Calculated properties

| Formula | Space group | System | Theory | Remark | Result | experiment |
|---|---|---|---|---|---|---|
| Ga5N2P2As | No. 44 | under uniaxial strain of +2% in the [010] direction, other dimensions fixed | PBEsol | doubtful | orientationally averaged effective hole mass (harmonic average) 0.115 m₀ | - |
| TiNbCo3Al3 | No. 25 | - | PBEsol+SOC | - | magnetic moment per atom 0.23 Bohr magnetons per atom | - |
| Ti2MoSe2Te4 | No. 156 | same cell size and shape as Ta2MoSe2Te4 | LDA | - | D(E) averaged from about 0.2 eV below to about 0.2 eV above EF 0.452 states/eV per atom | - |
| WRu8 | No. 139 | [001]–[110] shear strain: +3% | PBEsol | - | D(E) averaged from about 0.2 eV below to about 0.2 eV above EF 1.069 states/eV per atom; total energy per atom referenced to zero strain 9.375 meV per atom; shear stress σs 7.331 GPa | - |
| In2SnAs | No. 194 | - | MACE-MPA-0 (machine-learned potential) | - | G_Hill 10.73 GPa; Hill Young's modulus EH 29.75 GPa; elastic stiffness constant C11 55.57 GPa; elastic stiffness constant C12 39.36 GPa; elastic stiffness constant C13 35.73 GPa; elastic stiffness constant C33 60.31 GPa | - |
| CdZn5SSe5 | P3m1 | -2.4% uniaxial strain along [11-20] | HSE06 | - | computed smallest valence-to-conduction band gap at the same k-point 2.220 eV | - |
| La4SbP2Se | No. 10 | - | HSE06 | - | mean atomic volume 29.4 Å³ per atom | - |
| Sc3TaCo4 | No. 123 | (001) in-plane biaxial strain of -1% | PBEsol | - | D(E) averaged from about 0.2 eV below to about 0.2 eV above EF 0.828 states/eV per atom; total energy per atom referenced to zero strain 2.576 meV per atom; average in-plane normal stress (+ tensile, − compressive) -2.096 GPa | - |
| EuTaO4 | C2/c | - | SevenNet-0 (machine-learned potential) | - | heat of formation -2.93 eV atom⁻¹ | - |
| CaSc2CSn | No. 123 | - | PET-OMAD-S (machine-learned potential) | without LO-TO splitting | maximum zone-center phonon frequency (no LO-TO splitting) 475 cm^-1 | - |
| corundum-type indium sulfide | - | [11-20]–[1-100] shear strain: +3.6% | LDA | doubtful: the gap is so narrow that the bands may be inverted | electron effective mass 0.06 m₀ | - |
| V5Al2C3 | No. 166 | [1-100]–[11-20] shear strain: +4.5% | optPBE-vdW | - | D(E) averaged from about 0.2 eV below to about 0.2 eV above EF 0.527 states/eV per atom | - |
| YSc2Al3N6 | Cm | - | r2SCAN | doubtful: it includes the strain energy of another functional's geometry | heat of formation -1.58 eV atom⁻¹ | - |
| Ti2ZrSe4Te2 | P-3m1 | - | HSE06+D3(BJ) | doubtful: it includes the strain energy of another functional's geometry | heat of formation -1.20 eV atom⁻¹ | - |
| sodium monouranate | No. 55 | [010]–[100] shear strain: +1.5% | r2SCAN | - | orientationally averaged effective hole mass (harmonic average) 3.319 m₀; total energy per atom referenced to zero strain 0.290 meV per atom; shear stress σs 0.449 GPa | - |
| Y2CoWO6 | No. 148 | nonmagnetic calculation | r2SCAN | - | unit-cell parameter a 5.635 Å; density 7.702 g/cc; average distance from each atom to its closest neighbor 2.036 Å | - |
| Y4PdAu2Zn | No. 166 | uniaxial strain ∥ [11-20]: +2% | r2SCAN | - | cell length c 24.52 Å; density 8.421 g/cc; average distance from each atom to its closest neighbor 3.020 Å; distance from palladium to the closest atom in its first coordination shell 2.992 Å; longest Pd–neighbour distance in the first coordination sphere 3.104 Å; mean transverse strain ε_trans -0.618 % | - |
| Mn3Ge | No. 194 | uniaxial strain ∥ [1-100]: +1.6% | PBEsol | - | magnetic moment per atom 1.12 Bohr magnetons per atom | unstrained Mn3Ge (D0_22, I4/mmm): saturation moment per atom = 0.23 μB (298 K, composition Mn3.4Ge) |
| La2Co | No. 166 | same cell size and shape as La2Rh | r2SCAN | - | D(E) averaged from about 0.2 eV below to about 0.2 eV above EF 1.043 states/eV per atom; mean Fermi speed 3.477 10⁵ m/s | - |
| TiVSn2S8 | P2/m | +2% biaxial strain in the (001) plane | rev-vdW-DF2 | - | magnetic moment per atom 0.05 Bohr magnetons per atom | - |
| CrWRh10 | No. 8 | - | PBEsol | - | density 12.99 g/cc; average distance from each atom to its closest neighbor 2.631 Å; unit-cell parameter a 5.386 Å; cell length b 8.597 Å; cell length c 7.114 Å; interaxial angle β in the conventional cell 100.9 deg | - |
| V6TeSe | P3 | - | PBEsol | - | mean atomic volume 13.5 Å³ per atom | - |
| X2-scandium oxyorthosilicate | No. 15 | (001) in-plane biaxial strain of -0.75% | PBEsol | - | total energy per atom referenced to zero strain 1.176 meV per atom; average in-plane normal stress (+ tensile, − compressive) -2.051 GPa | - |
| GaAl3P2As2 | C2 | - | BEEF-vdW | - | mean atomic volume 22.3 Å³ per atom | - |